DFT results

optB86b-vdW on r²SCAN geometries gives Cd_i diffusion in Ni2Si (space group Pnma) (lattice constants ordered as b < a < c) (remark: not checked against measurements; the whole cell distorts, so it may depend on the cell's size) a migration barrier E_m (∥ [010]) of 1.35 eV, a 3D migration barrier of 1.51 eV and a highest saddle-point energy along the Cd diffusion path relative to bulk Cd of 6.31 eV.

rev-vdW-DF2 gives the elementary step N2O* → NO* + N* on (CH3)3CN-covered Mo(110) with 2.9 preadsorbed (CH3)3CN per nm² (periodic surface cell of 1.75 square nanometres) (remark: this method missed its lab check on clean surfaces' barriers) a reverse E_a relative to isolated adsorbed products of 2.62 eV and a saddle-point energy with respect to the gaseous reactant of -2.38 eV.

LAK on r²SCAN geometries gives a Ga atom (bonded to 4 O; 2.95 Å from the defect) at interstitial H (charge -1; as a hydroxyl; nearest metals Ga at 2.3 Å, In at 2.8 Å, In at 2.8 Å, In at 2.9 Å and Ga at 2.9 Å) in amorphous In-Ga-Zn oxide (In:Ga:Zn = 2:3:1) (remark: such values missed their lab check; a learned potential made the glass; metals trap two of the electrons, and in HSE06 such forms are almost never as stable as charge +1; includes a lasting rearrangement of the glass) a quadrupole interaction constant C_Q of the ⁷¹Ga nucleus of 14.0 MHz.

r²SCAN+rVV10 gives o-HfO2 (Pca2_1) anion-codoped with N (3.12% of the anion sites) and F (3.12% of the anion sites) (crossing pathway (O through the cation planes, via Pbcm), uniform ferroelectric switching in a Hf32O60N2F2 supercell at zero stress) (remark: this method missed its lab check; real films switch at far lower fields) a homogeneous-switching coercive field from the path's steepest slope, forward of 19.9 MV/cm and a backward intrinsic coercive field (maximum-slope estimate from the switching path) of 19.1 MV/cm.

rev-vdW-DF2 gives O2 adsorbate on Ir(111) with a preadsorbed Me-amd density of 2.5 nm⁻² (1.61 nm² cell, Me-amd: N,N'-dimethylacetamidinate) (remark: this method missed its lab check on clean surfaces; an adsorbed state may be short-lived) a chemisorption or physisorption energy (negative if bound) of -1.91 eV.

hybrid DFT (HSE06) predicts that F on O's site in amorphous Ga-Zn oxide (Ga:Zn = 1:2) (mean over sites) (remark: a learned potential made the glass; not checked against measurements) has a Fermi level, counted upwards from the conduction band minimum, at which the ion takes two electrons and parts into a neutral O vacancy and a distant ion (charge +1) of 0.22 eV.

r²SCAN on HSE06 geometries predicts that a S-for-O substitution in ordered Hf0.5Zr0.5O2 (space group Pc) (polar orthorhombic phase, Hf and Zr in alternate (001) planes, charge -1, spin 1/2, on the O site with 1 Hf and 2 Zr at a mean 2.11 Å, about C1 symmetry, nucleus: Zr with 6 O at 2.10 to 2.38 Å and 1 S at 2.37 Å, with the most spin) (remark: not checked against measurements) has an e²qQ/h (⁹¹Zr) of -44.7 MHz.

r²SCAN ΔSCF on r²SCAN+rVV10 geometries gives a C atom (in C4H10AlO; bonded to H, O and 2 C) of the adsorbed product of the step AlMe2(OiPr) → AlMe(OiPr)* + Me* on Ge(100)-p(2×2) (clean, buckled dimers) (coverage = 0.78/nm2) (remark: its lab check passed, but had no case like this; the product may have lower forms; less sure, as electrons probably drifted into a level that the hole pulls down) a BE(C 1s) relative to E_vac of the surface prior to adsorption (single-line experimental calibration) of 291.74 eV.

DFT (r2SCAN) predicts that an In atom (bonded to 6 O; 3.71 Å from the defect) at an O vacancy holding one H (charge -1; as H on metal; the missing O was bonded to 2 In, 1 Ga and 1 Zn; nearest metals Zn at 2.0 Å, In at 2.2 Å, In at 2.3 Å, Ga at 2.5 Å and Ga at 3.3 Å) in amorphous In-Ga-Zn oxide (In:Ga:Zn = 4:1:1) (remark: such values missed their lab check, which had only other elements; a learned potential made the glass; it may ionize in a larger cell; metals trap two of the electrons, and in HSE06 such forms are almost never as stable as charge +1) has a ¹¹⁵In nuclear quadrupole coupling constant (C_Q) of 165 MHz and an asymmetry parameter of the nuclear quadrupole interaction of 0.85.

DFT (r2SCAN) gives a Zn atom (bonded to 4 O; 3.85 Å from the defect) at interstitial H (charge -1; as a hydroxyl; nearest metals Zn at 2.5 Å, Zn at 2.5 Å, Zn at 2.5 Å, Zn at 2.8 Å and Ga at 3.2 Å) in amorphous In-Ga-Zn oxide (In:Ga:Zn = 1:1:4) (remark: not checked against measurements; a learned potential made the glass; it may ionize in a larger cell; metals trap two of the electrons, and in HSE06 such forms are almost never as stable as charge +1; without the cell's charged background, about 0.2 eV higher per unit of positive charge; with the core hole its sign may differ) an initial-state Zn 1s core-level binding energy shift relative to the Zn average in the defect-free film of 0.31 eV and an initial-state ΔBE(Zn 1s) vs. the same atom without the defect of 0.11 eV.

DFT (r2SCAN) gives a Zn atom (bonded to 4 O; 3.96 Å from the defect) at an O vacancy holding two H (charge 0; as two H on metals; the missing O was bonded to 2 Ga and 1 Zn; nearest metals Zn at 1.7 Å, Ga at 1.9 Å, Ga at 2.1 Å, Ga at 3.1 Å and Zn at 3.3 Å) in amorphous phase of In-Ga-Zn-O with 1:2:1 cation stoichiometry (remark: not checked against measurements; a learned potential made the glass; with the core hole its sign may differ) an initial-state Zn 1s core-level binding energy shift relative to the Zn average in the defect-free film of 0.00 eV and an initial-state ΔBE(Zn 1s) vs. the same atom without the defect of 0.07 eV.

TASK predicts that the Ga vacancy plus 3 H near the interface of Al2O3 on GaN(0001) (0.8 Å deep in GaN, interface 1, Ga-face (0001) GaN/Al2O3) (remark: one site in one model; one charge is only metastable; the defect moves or rebonds away from this site; includes a wider rearrangement of the stack; an unsure charge correction; its depth differs with its charge; the same calculation in HSE06 missed its lab check) has a trap energy E_T − E_V for the +6/+5 transition, with respect to the GaN valence band of -0.13 eV and a trap energy E_T − E_V for the +5/0 transition, with respect to the GaN valence band of -0.11 eV.

DFT (r2SCAN) gives an O atom (bonded to 2 In and 1 Ga; 2.94 Å from the defect) at an O vacancy holding two H (charge 0; as two H on metals; the missing O was bonded to 1 In and 2 Ga; nearest metals Ga at 2.0 Å, Ga at 2.2 Å, In at 2.3 Å, Ga at 2.8 Å and Ga at 3.5 Å) in amorphous In-Ga oxide (In:Ga = 1:2) (remark: such values missed their lab check; a learned potential made the glass) a ¹⁷O C_Q of 4.23 MHz and an asymmetry parameter of the nuclear quadrupole interaction of 0.87.

rev-vdW-DF2 gives HI adsorbed on Ru(0001) precovered with 1.9 chd per nm² (1.59 nm² cell, chd: 1,3-cyclohexadiene) (remark: this method missed its lab check on clean surfaces) a chemisorption or physisorption energy (negative if bound) of -0.71 eV.

hybrid DFT (HSE06) predicts that N on O's site next to N on O's site in HfSiO4 (space group I41/amd) (charge +1, spin 1/2, about C1 symmetry, nucleus: Hf with 6 O at 2.04 to 2.40 Å and 2 N at 2.14 to 2.25 Å, 2.14 Å from the atom with the most spin) (remark: a lower, rearranged state exists; the isotropic part lacks core polarization) has a ¹⁷⁷Hf Fermi contact hyperfine interaction of -13.3 MHz and a dipolar ¹⁷⁷Hf hyperfine coupling constant T (A∥ = a_iso + 2T) of 2.40 MHz.

DFT (r2SCAN) gives interstitially incorporated Na in amorphous GeS2 (E_F = E_CBM − E_g/2) (remark: not checked against measurements; a learned potential made the glass; the cell was lower at charge 0, which isn't counted; the guest binds to a flaw of the glass in some cells) an energetically favoured charge state of 1 e.

DFT (r2SCAN) predicts that a Ga atom (with a share of the trapped electrons; neighbours O at 1.89, 1.90 and 1.91 Å; nearest metal In at 2.66 Å; 1.63 Å from the defect) at an O vacancy holding one H (charge -1; as H on metal; the missing O was bonded to 1 In, 1 Ga and 2 Zn; nearest metals In at 1.6 Å, Ga at 1.6 Å, Zn at 2.5 Å, Ga at 2.9 Å and Zn at 2.9 Å) in amorphous phase of In-Ga-Zn-O with 1:1:2 cation stoichiometry (remark: such values missed their lab check; a learned potential made the glass; metals trap two of the electrons, and in HSE06 such forms are almost never as stable as charge +1) has a quadrupole interaction constant C_Q of the ⁷¹Ga nucleus of -14.0 MHz and an asymmetry parameter of the nuclear quadrupole interaction of 0.70.

rev-vdW-DF2 predicts that the transition state for diffusion of B into the ferromagnetic Ni(100) surface (1.8 B atoms/nm², between its most stable site up to 2.15 Å deep and that 2.15 to 4.3 Å deep) (remark: a whole plane shifted sideways, so it may depend on the slab's size; the saddle leads to a state with a displaced host atom) has a Δr_max (host atoms) of 2.54 Å and an energy cost of distorting the host lattice of 1.80 eV.

HSE06 on r²SCAN geometries gives a Ga atom (bonded to 4 O; 3.90 Å from the defect) at an O vacancy with one H 3.6 Å away (charge -1; as H on metal; the missing O was bonded to 3 In and 1 Ga; the metals nearest to the vacant site are Ga at 1.3 Å, In at 1.7 Å, In at 2.6 Å, In at 2.6 Å and In at 3.7 Å) in amorphous InGaO_x (In/Ga = 3/1) (remark: such values missed their lab check; a learned potential made the glass; metals trap two of the electrons, and in HSE06 such forms are almost never as stable as charge +1) a quadrupole interaction constant C_Q of the ⁷¹Ga nucleus of -14.8 MHz.

RPBE//r²SCAN+rVV10 predicts that initially clean Si(111)-(2×2) adatom–rest-atom surface after adsorption of 1.3 I atoms per nm² (in-plane supercell area: 1.53 nm2) (remark: a rebuilt layer, which a real surface needn't reach; r2SCAN+rVV10 missed its lab check on level shifts) has a change in the vacuum level from the unmodified surface, with potentials aligned deep in the slab of 0.10 eV.

hybrid DFT (HSE06) gives C_i diffusion in N2OSi2 (space group Cmc21) (path: the lowest for long-range travel along one line, charge -2) (remark: a rival form or path lies close; not checked against measurements) a lowest eigenvalue of the saddle-point elastic dipole tensor relative to the orientation-averaged ground state (positive for lattice expansion) of -12.1 eV, a second-largest eigenvalue of the migration dipole tensor P_sad − ⟨P_gs⟩, ground state averaged over its orientations, positive sign for dilation of -3.2 eV and a ΔP_max, largest principal elastic dipole of the transition state after subtracting the orientation-averaged ground-state dipole (positive for dilatation of the crystal) of 6.1 eV.

optB88-vdW on rev-vdW-DF2 geometries predicts that an ordered monolayer of the alcohol C4H10O (R-OH → RO* + ½ H2, R = butyl) on clean aluminum (111) surface (remark: not checked against measurements; a thicker slab binds a little more weakly; a small difference, which magnifies errors) has a grafting energy per additional molecule between grafting densities of 3.63 and 4.15 nm⁻² (negative = favourable) of -1.2 eV and a grafting energy per additional molecule between grafting densities of 4.15 and 4.84 nm⁻² (negative = favourable) of -2.2 eV.

DD-r²SCAN predicts that a Si-for-Sn substitution in rutile O2Sn (total spin moment of 1 μB in the +1 charge state and 0 μB in the 0 charge state) (remark: the carrier changes its orbital on the way; such barriers missed their lab check, and real ones can be far lower) has a classical electron capture barrier at charge +1 from the configuration coordinate diagram of 0.42 eV, a Marcus activation energy for electron capture by the defect in charge state +1 of 0.45 eV and a Marcus barrier height for hole trapping at the defect with charge 0 of 0.00 eV.

transition-state theory with Eckart tunneling on PW6B95-D3(BJ)//ωB97X-D3(BJ) predicts that the gas-phase protolysis Ta(CH3)3Cl2 + CH3SH → Ta(CH3S)(CH3)3Cl + HCl (remark: the same calculation in ωB97M-V missed its lab check on rates) has a log10 k at 100 °C (high-pressure limit, k in cm³ molecule⁻¹ s⁻¹) of -25.5, a log10 k at 200 °C (high-pressure limit, k in cm³ molecule⁻¹ s⁻¹) of -23.0, a log10 k at 300 °C (high-pressure limit, k in cm³ molecule⁻¹ s⁻¹) of -21.4 and a log10 k at 400 °C (high-pressure limit, k in cm³ molecule⁻¹ s⁻¹) of -20.2.

DFT-PBEsol predicts that a Co interstitial defect in cubic O3Sc2 (at the energy minimum of the migration path) (remark: not checked against measurements) has a trace of the relaxation volume tensor for q = +1, E_F at the VBM of 5.8 Å³ and a relaxation volume in charge state +1 with the Fermi level at the conduction band minimum of 6.8 Å³.

rev-vdW-DF2 gives cyclic surface species [C(CHC)CHCHCHCH] on the Al termination of Ni2Al3(10-11) a net Bader charge of the adsorbate of -3.32 e, an adsorption-induced work function change at a coverage of one adsorbate per 1.21 nm² of -0.08 eV and a highest adsorbate normal-mode frequency (harmonic approximation) of 3107 cm^-1.

optB88-vdW//rev-vdW-DF2 gives the reaction N2O* → N2* + O* on Rh(111) precovered with 1.9 acac per nm² (1.57 nm² cell, acac: acetylacetonate) (remark: the same calculation in rev-vdW-DF2 missed its lab check on clean surfaces' barriers; the clean surface's cell may differ in width) a transition-state destabilisation relative to the clean surface, both energies referenced to the gas (positive = less stable) of -0.18 eV.

r²SCAN+rVV10 predicts that layered hexagonal phase of Al0.75Sc0.25N containing magnesium at 2.08% and silicon at 2.08% of the cation sites, constrained to stay flat (unstressed, disorder represented by a single Al34Sc12SiMgN48 quasirandom cell) has a volume per cation of 21.20 Å³ and a unit-cell c/a ratio of 1.249.

DFT-PBEsol predicts that AlP (space group F-43m) (pure shear stress on the (111) plane in the [-1-12] direction) (remark: past the first instability in r2SCAN) has a true shear stress at a shear strain of 28% of 12.2 GPa, a true shear stress at a shear strain of 29.6% of 12.2 GPa, a true shear stress at a shear strain of 31.5% of 12.1 GPa and a true shear stress at a shear strain of 35% of 10.7 GPa.

ωB97M-V//r²SCAN+rVV10 gives the etch reaction MnCl2(s) + CH3COOH(g) → MnCl(CH3COO)(g) + HCl(g) of MnCl2 bulk (space group R-3m) (remark: only r2SCAN+rVV10 has a lab check's verdict) an overall reaction energy, normalized per atom removed of 2.59 eV.

LAK ΔSCF on r²SCAN geometries gives an In atom (neighbours O at 2.09, 2.13, 2.13, 2.16, 2.41 and 2.62 Å; nearest metal In at 3.06 Å; 2.49 Å from the defect) at an O vacancy (charge +2; the missing O was bonded to 4 In; nearest metals In at 2.3 Å, In at 2.5 Å, In at 2.5 Å, In at 2.7 Å and In at 3.7 Å) in am-In2O3 (remark: not checked against measurements; a learned potential made the glass; without the cell's charged background, about 0.2 eV higher per unit of positive charge) an In 3d core-level binding energy shift relative to the In average in the defect-free film of 0.43 eV.

ωB97M-V//ωB97X-D3(BJ) gives the gas-phase dissociative electron attachment e⁻ + TaO(OH)(OtBu)2 → Ta(OH)(OtBu)2⁻ + O (remark: not checked against measurements) a 0 K thermochemical threshold energy of 8.18 eV.